DFT results

* Ag3LiCl4 (space group Pm-3m): GGA-PBE (remark: doubtful: it includes the strain energy of another functional's geometry) mixing energy relative to LiCl and AgCl in the Fm-3m structure 17.32 meV atom⁻¹